First-principles data

| crystal | symmetry | system | method | remark | result |
|---|---|---|---|---|---|
| zero-bias junction of FE Hf<sub>0.5</sub>Zr<sub>0.5</sub>O<sub>2</sub>(001) (Pca2_1) with Ti-terminated TiN(111) on both sides | - | 8 cation planes thick, ordered alloy, rock-salt TiN strained to fit the film, abrupt single-domain model, polarization counted from cubic fluorite, with 1/2 O removed and 1/2 F added for each outermost cation at its top interface, polarized toward the top interface | PBEsol with a finer k-mesh on r2SCAN+rVV10 geometries | not checked against measurements; the reference film became distorted at an interface; includes any change in the interface's reconstruction | energy change from the stoichiometric interface (relative to O2 and F2 at 0 K, uncorrected) 0.76 eV per O replaced |
| Ge(111), with one H on each top Ge atom | - | etch step (*Ge)3Ge(OCH3) + H2O(g) → (*Ge)2Ge(OCH3)(OH) + *GeH (H2O breaking the Ge-Ge back bond), 1.25 nm² cell | r2SCAN+rVV10 | its k-points omit Γ, so the gap may be too wide | E<sub>HOMO</sub> − E<sub>vac</sub> of the slab before reaction -4.68 eV; slab conduction band minimum (CBM) including surface states, relative to vacuum, before reaction -3.19 eV |
| Si(100)-(2×1), with one H on each dimer atom | - | band of the Mo-O stretch of O bonded to Mo (one mode per cell) at the reacting site after the step Si-H* + MoOCl4 → Si-MoOCl3* + HCl, 1.2 nm² cell | r2SCAN+rVV10 | the product may have lower forms | harmonic wavenumber 1014 cm-1; ω<sub>harm</sub> (D in place of H) 1014 cm-1 |
| bare θ-TaN(0001), ending in Ta | - | ordered monolayer of the thiol C4H10S (R-SH → RS* + ½ H2, R = butyl), 3.84 molecules per nm², 2 per cell | BEEF-vdW on rev-vdW-DF2 geometries | this kind of calculation missed its lab check; such changes were mostly too negative | work function change upon coating -1.80 eV |
| the aqueous cleavage of the Si-N bond of SiF3-NHSi(CH3)3 (a cluster model of SiCN) by H3PO4 | - | 3 further explicit waters, etchant at 1 mol/L, associative path | r2SCAN-D4/SMD//B3LYP-D4 | this method missed its lab check; no saddle was found, so a constrained structure stands in for it | ΔG(TS5, Si-N breaking) at 25 °C relative to separated reactants 22.5 kJ mol⁻¹ |
| amorphous Ga-Zn oxide (Ga:Zn = 1:2) | - | O atom (bonded to 1 Ga and 3 Zn; 3.89 Å from the defect) at an O vacancy (charge +2; the missing O was bonded to 2 Ga and 2 Zn; nearest metals Zn at 2.1 Å, Ga at 2.2 Å, Ga at 2.5 Å, Zn at 2.6 Å and Zn at 3.1 Å) | r2SCAN | not checked against measurements; a learned potential made the glass; includes a lasting rearrangement of the glass; without the cell's charged background, about 0.2 eV higher per unit of positive charge; with the core hole its sign may differ | initial-state chemical shift of the O 1s binding energy from its mean in the defect-free film 0.06 eV; O 1s BE shift (initial state only, same atom, defective minus pristine) -0.13 eV |
| CH<sub>3</sub>C(O)O/Ir(100) | - | - | rev-vdW-DF2 | this method missed its lab check | formation energy relative to CH<sub>4</sub>(g), H<sub>2</sub>O(g) and H<sub>2</sub>(g) 1.22 eV |
| carbon | Fd-3m, No. 227 | substitutional Nb atom, charge -1, spin 1, about Td symmetry, nucleus: Nb with 12 C at 1.90 to 2.59 Å, part of the defect and with the most spin | HSE06 | transition-metal guests' couplings missed their lab check; the orbital term is left out, and may be large | dipolar ⁹³Nb hyperfine coupling T (A∥ = A<sub>iso</sub> + 2T) 0.00 MHz |